triclinic Hf7ZrO16 [P1, no. 1], antisite Hf on the Zr sublattice, in the growth that favours it most
functional: r2SCAN with HSE06 band edges
remark: further charges may be stable
E_f(q = 0, EF = E_VBM): 0.01 eV

tetragonal Hf2Ni [I4/mcm, no. 140]
functional: r²SCAN
width of the hyperbolic region: 0.00 eV

triclinic Na3GdF7 [P1, no. 1]
functional: r²SCAN
formation enthalpy: -3.16 eV atom⁻¹

orthorhombic ScVCo [Imma, no. 74]
functional: r²SCAN
Weiss constant θ: -103 K

trigonal K3BiOs2O9 [P-3m1, no. 164]
functional: r²SCAN
zz component of the Bi electric-field-gradient tensor in its principal axis system: -2.38 ×10²¹ V/m²
abs(CQ) for Bi: 24.3 MHz
Bi NQR frequency ν_NQR (highest line): 4.06 MHz
zz component of the Os electric-field-gradient tensor in its principal axis system: -3.52 ×10²¹ V/m²
osmium electric field gradient (EFG) asymmetry parameter: 0.00

Ba3Au4Al4 [I-43m]
functional: r²SCAN
zz component of the Au electric-field-gradient tensor in its principal axis system: -23.2 ×10²¹ V/m²
gold electric field gradient (EFG) asymmetry parameter: 0.00

monoclinic TaSbS4 [P2/m, no. 10]
functional: r2SCAN+rVV10
T_lum (film thickness 10 nm): 53 %

3C-SiC (100)–ScIn3 interface
functional: r²SCAN
specific interface energy γi: 1.58 J/m2

trigonal ZnS [P3m1, no. 156], hole-type charge carriers
functional: HSE06 + spin-orbit coupling
thermoelectric power at 900 K and a carrier density of 1e+18 cm⁻³: 720 μV/K
thermoelectric power at 900 K and a carrier density of 1e+19 cm⁻³: 521 μV/K
thermoelectric power at 900 K and a carrier density of 1e+20 cm⁻³: 326 μV/K
thermoelectric power at 900 K and a carrier density of 1e+21 cm⁻³: 150 μV/K

orthorhombic LaFe2AsN [Cmcm, no. 63]
functional: r2SCAN + spin-orbit coupling
orbital magnetic moment of iron with spins along the b axis: 0.066 μ_B
mL(Fe) with spins along the c direction: 0.067 μ_B

Ba2InNbO6 [Fm-3m], In on Ba's site
functional: r2SCAN with HSE06 band edges
full width at half maximum of the emission band at room temperature for hole capture at charge 0: 0.70 eV

NSe2 [P1]
functional: r2SCAN+rVV10 shifted to the HSE06 gap
optical absorption coefficient for vertical transitions at a wavelength of 589 nm: 7.7 per μm

tetragonal IrZn2 [I4/mmm, no. 139]
functional: r²SCAN
zz component of the Ir electric-field-gradient tensor in its principal axis system: 3.36 ×10²¹ V/m²
iridium electric field gradient (EFG) asymmetry parameter: 0.00
abs(CQ) for Ir: 66.3 MHz
Ir NQR frequency ν_NQR (highest line): 33.1 MHz

orthorhombic TiCuAu2 [Pmmm, no. 47]
functional: r²SCAN
magnitude of the spin contribution to the titanium magnetic moment in the presence of SOC: 0.73 μ_B

LiIrTl2H6 [P-3m1], 193Ir Mössbauer spectrum
functional: r²SCAN
Mössbauer quadrupole splitting of iridium: -1.28 mm/s
zz component of the Ir electric-field-gradient tensor in its principal axis system: -8.29 ×10²¹ V/m²
iridium electric field gradient (EFG) asymmetry parameter: 0.00

tetragonal LiYbO2 [I41/amd, no. 141]
functional: r2SCAN and PBEsol+U
frequency of the most intense IR-active phonon: 471 cm^-1
integrated intensity of the strongest infrared absorption band: 1238 km/mol
total integrated IR intensity: 3014 km/mol
wavenumber of the highest-lying longitudinal polar phonon: 668 cm^-1